First-principles data

At the r2SCAN meta-GGA level, MgAg6Zn6 (Immm) shows a states at the Fermi level per eV per atom of its element (Ag 4d) of 0.034 and a states at the Fermi level per eV per atom of its element (Zn 3d) of 0.005.